At the r2SCAN meta-GGA level, an O atom (bonded to 3 In and 1 Zn; 3.99 Å from the defect) at an O vacancy (charge 0; the missing O was bonded to 1 In, 1 Ga and 2 Zn; nearest metals Ga at 1.7 Å, In at 1.9 Å, Zn at 2.4 Å, Zn at 2.9 Å and Zn at 2.9 Å) in amorphous oxide with a metal composition of In:Ga:Zn = 3:1:2 (remark: not checked against measurements; a learned potential made the glass; includes a lasting rearrangement of the glass; with the core hole its sign may differ) shows an initial-state O 1s binding energy relative to the average for oxygen in the defect-free film of 0.51 eV and an initial-state contribution to the O 1s binding energy shift, referenced to the same atom with no defect present of 0.29 eV. At the r2SCAN meta-GGA level, an O atom (bonded to 1 In, 1 Ga and 1 Zn; to 2 In, 1 Ga and 1 Zn without the defect; 3.12 Å from the defect) at interstitial H (charge -1; as a hydroxyl; nearest metals Ga at 2.4 Å, Ga at 2.7 Å, In at 2.7 Å, Ga at 2.8 Å and Ga at 3.1 Å) in amorphous oxide with a metal composition of In:Ga:Zn = 2:1:1 (remark: not checked against measurements; a learned potential made the glass; the structure isn't a minimum in HSE06; it may ionize in a larger cell; metals trap two of the electrons, and in HSE06 such forms are almost never as stable as charge +1; without the cell's charged background, about 0.2 eV higher per unit of positive charge; with the core hole its sign may differ) shows an initial-state O 1s binding energy relative to the average for oxygen in the defect-free film of -0.28 eV and an initial-state contribution to the O 1s binding energy shift, referenced to the same atom with no defect present of -0.89 eV. At the r2SCAN meta-GGA level, an O atom (bonded to 2 Ga and 1 Zn; 3.10 Å from the defect) at interstitial H (charge -1; as a hydroxyl; nearest metals Ga at 2.4 Å, Zn at 2.7 Å, In at 2.7 Å, Ga at 2.9 Å and Ga at 3.0 Å) in amorphous InGaZnO$_4$ (remark: not checked against measurements; a learned potential made the glass; metals trap two of the electrons, and in HSE06 such forms are almost never as stable as charge +1; includes a lasting rearrangement of the glass; without the cell's charged background, about 0.2 eV higher per unit of positive charge; with the core hole its sign may differ) shows an initial-state O 1s binding energy relative to the average for oxygen in the defect-free film of 0.54 eV and an initial-state contribution to the O 1s binding energy shift, referenced to the same atom with no defect present of 0.03 eV. At the r2SCAN meta-GGA level, an O atom (bonded to 4 In; 3.50 Å from the defect) at interstitial H (charge -1; as a hydroxyl; nearest metals In at 2.6 Å, In at 2.6 Å, Zn at 2.7 Å, In at 2.8 Å and In at 2.8 Å) in amorphous oxide with a metal composition of In:Ga:Zn = 4:1:1 (remark: not checked against measurements; a learned potential made the glass; metals trap two of the electrons, and in HSE06 such forms are almost never as stable as charge +1; without the cell's charged background, about 0.2 eV higher per unit of positive charge; with the core hole its sign may differ) shows an initial-state O 1s binding energy relative to the average for oxygen in the defect-free film of 0.28 eV and an initial-state contribution to the O 1s binding energy shift, referenced to the same atom with no defect present of 0.20 eV. According to r2SCAN meta-GGA, an O atom (bonded to 1 In and 3 Zn; 2.87 Å from the defect) at an O vacancy (charge 0; the missing O was bonded to 1 In and 3 Zn; nearest metals In at 1.7 Å, Zn at 1.8 Å, Zn at 1.9 Å, Zn at 2.3 Å and Zn at 3.4 Å) in amorphous In-Zn oxide (In:Zn = 1:3) (remark: not checked against measurements; a learned potential made the glass; with the core hole its sign may differ) has an initial-state O 1s binding energy relative to the average for oxygen in the defect-free film of 0.01 eV and an initial-state contribution to the O 1s binding energy shift, referenced to the same atom with no defect present of -0.10 eV. At the r2SCAN meta-GGA level, an O atom (bonded to 1 In and 2 Ga; 2.93 Å from the defect) at an O vacancy (charge +2; the missing O was bonded to 1 Ga and 2 Zn; nearest metals Zn at 2.4 Å, Zn at 2.5 Å, Ga at 3.0 Å, Zn at 3.6 Å and Zn at 3.6 Å) in amorphous oxide with a metal composition of In:Ga:Zn = 1:1:2 (remark: not checked against measurements; a learned potential made the glass; without the cell's charged background, about 0.2 eV higher per unit of positive charge; with the core hole its sign may differ) shows an initial-state O 1s binding energy relative to the average for oxygen in the defect-free film of 0.36 eV and an initial-state contribution to the O 1s binding energy shift, referenced to the same atom with no defect present of 0.36 eV. According to r2SCAN meta-GGA, an O atom (bonded to 3 In; 2.17 Å from the defect) at interstitial H (charge +1; as a hydroxyl; nearest metals Zn at 2.3 Å, In at 2.5 Å, Zn at 2.6 Å, In at 2.6 Å and In at 2.8 Å) in amorphous In-Ga-Zn oxide (In:Ga:Zn = 2:2:1) (remark: not checked against measurements; a learned potential made the glass; without the cell's charged background, about 0.2 eV higher per unit of positive charge; with the core hole its sign may differ) has an initial-state O 1s binding energy relative to the average for oxygen in the defect-free film of -0.79 eV and an initial-state contribution to the O 1s binding energy shift, referenced to the same atom with no defect present of 0.00 eV. At the r2SCAN meta-GGA level, an O atom (bonded to 1 In, 1 Ga and 2 Zn; 3.60 Å from the defect) at interstitial H (charge -1; as a hydroxyl; nearest metals In at 2.4 Å, In at 2.5 Å, Ga at 2.9 Å, Ga at 2.9 Å and In at 3.1 Å) in amorphous In-Ga-Zn oxide (In:Ga:Zn = 4:2:3) (remark: not checked against measurements; a learned potential made the glass; it may ionize in a larger cell; metals trap two of the electrons, and in HSE06 such forms are almost never as stable as charge +1; includes a lasting rearrangement of the glass; without the cell's charged background, about 0.2 eV higher per unit of positive charge; with the core hole its sign may differ) shows an initial-state O 1s binding energy relative to the average for oxygen in the defect-free film of 0.07 eV and an initial-state contribution to the O 1s binding energy shift, referenced to the same atom with no defect present of 0.21 eV. At the r2SCAN meta-GGA level, an O atom (bonded to 3 In and 1 Zn; 3.32 Å from the defect) at interstitial H (charge -1; as a hydroxyl; nearest metals Ga at 2.4 Å, In at 2.8 Å, In at 3.0 Å, In at 3.1 Å and In at 3.1 Å) in amorphous oxide with a metal composition of In:Ga:Zn = 10:1:1 (remark: not checked against measurements; a learned potential made the glass; metals trap two of the electrons, and in HSE06 such forms are almost never as stable as charge +1; includes a lasting rearrangement of the glass; without the cell's charged background, about 0.2 eV higher per unit of positive charge; with the core hole its sign may differ) shows an initial-state O 1s binding energy relative to the average for oxygen in the defect-free film of -0.18 eV and an initial-state contribution to the O 1s binding energy shift, referenced to the same atom with no defect present of -0.12 eV. According to PBEsol on HSE06 geometries, the model's only O atom bonded to two Zn, one Hf and one In in the amorphous In3GaZn2O8 in a stack of a-HfO$_2$ on a-In$_3$GaZn$_2$O$_8$ (remark: atoms' shifts narrowly missed their lab check; one small model of the interface) has an O 1s binding energy shift in the initial-state approximation, relative to the average binding energy in the interior of the amorphous In$_3$GaZn$_2$O$_8$ of -0.42 eV. At the r2SCAN meta-GGA level, an O atom (bonded to 1 In and 2 Ga; 3.27 Å from the defect) at an O vacancy (charge +2; the missing O was bonded to 2 In and 1 Ga; nearest metals In at 2.1 Å, Ga at 2.4 Å, In at 2.8 Å, In at 3.1 Å and In at 3.5 Å) in a-InGaO (In:Ga = 3:1) (remark: not checked against measurements; a learned potential made the glass; includes a lasting rearrangement of the glass; without the cell's charged background, about 0.2 eV higher per unit of positive charge; with the core hole its sign may differ) shows an initial-state O 1s binding energy relative to the average for oxygen in the defect-free film of 0.16 eV and an initial-state contribution to the O 1s binding energy shift, referenced to the same atom with no defect present of -0.17 eV. According to r2SCAN meta-GGA, an O atom (bonded to 1 In and 3 Zn; 3.20 Å from the defect) at an O vacancy (charge 0; the missing O was bonded to 2 In and 3 Zn; nearest metals Zn at 1.7 Å, In at 2.0 Å, Zn at 2.2 Å, Zn at 2.6 Å and In at 2.6 Å) in a-InZnO (In:Zn = 1:1) (remark: not checked against measurements; a learned potential made the glass; with the core hole its sign may differ) has an initial-state O 1s binding energy relative to the average for oxygen in the defect-free film of 0.20 eV and an initial-state contribution to the O 1s binding energy shift, referenced to the same atom with no defect present of -0.10 eV. According to r2SCAN meta-GGA, an O atom (neighbours Zn at 2.01 Å (which has 4 O), In at 2.15 Å (5 O), In at 2.16 Å (6 O), Zn at 2.18 Å (5 O)) in amorphous oxide with a metal composition of In:Ga:Zn = 1:1:4 (pristine, quenched model 2) (remark: not checked against measurements; a learned potential made the glass) has an initial-state O 1s binding energy relative to the average for oxygen in the defect-free film of -0.37 eV. At the r2SCAN meta-GGA level, an O atom (bonded to 3 In; 3.18 Å from the defect) at an O vacancy holding two H (charge +2; as one H on metal and a hydroxyl; the missing O was bonded to 2 In, 1 Ga and 1 Zn; nearest metals Ga at 1.9 Å, Zn at 2.4 Å, In at 2.7 Å, In at 3.0 Å and In at 3.7 Å) in amorphous In-Ga-Zn oxide (In:Ga:Zn = 3:2:1) (remark: not checked against measurements; a learned potential made the glass; without the cell's charged background, about 0.2 eV higher per unit of positive charge; with the core hole its sign may differ) shows an initial-state O 1s binding energy relative to the average for oxygen in the defect-free film of -0.14 eV and an initial-state contribution to the O 1s binding energy shift, referenced to the same atom with no defect present of 0.15 eV. At the r2SCAN meta-GGA level, an O atom (bonded to 1 Ga and 3 Zn; 3.26 Å from the defect) at an O vacancy holding one H (charge +1; as H on metal; the missing O was bonded to 2 Ga and 2 Zn; nearest metals Ga at 1.7 Å, Zn at 2.5 Å, Zn at 2.7 Å, Zn at 3.4 Å and Ga at 3.6 Å) in a-GaZnO (Ga:Zn = 1:2) (remark: not checked against measurements; a learned potential made the glass; includes a lasting rearrangement of the glass; without the cell's charged background, about 0.2 eV higher per unit of positive charge; with the core hole its sign may differ) shows an initial-state O 1s binding energy relative to the average for oxygen in the defect-free film of 0.35 eV and an initial-state contribution to the O 1s binding energy shift, referenced to the same atom with no defect present of -0.10 eV. At the r2SCAN meta-GGA level, an O atom (bonded to 2 Ga and 1 Zn; 3.10 Å from the defect) at an O vacancy holding one H (charge -1; as H on metal; the missing O was bonded to 2 Ga and 1 Zn; nearest metals Zn at 1.2 Å, Ga at 1.8 Å, Ga at 2.2 Å, Zn at 3.1 Å and Zn at 3.6 Å) in amorphous oxide with a metal composition of In:Ga:Zn = 1:3:2 (remark: not checked against measurements; a learned potential made the glass; metals trap two of the electrons, and in HSE06 such forms are almost never as stable as charge +1; includes a lasting rearrangement of the glass; without the cell's charged background, about 0.2 eV higher per unit of positive charge; with the core hole its sign may differ) shows an initial-state O 1s binding energy relative to the average for oxygen in the defect-free film of 0.28 eV and an initial-state contribution to the O 1s binding energy shift, referenced to the same atom with no defect present of 0.20 eV.